Computed values

Within HSE06, HfHSeBr in R3m, no. 160 is found to have a computed E_g (direct) of 3.01 eV, a computed SOC-corrected band gap of 2.49 eV and a computed smallest direct gap including spin–orbit coupling (SOC) of 2.85 eV.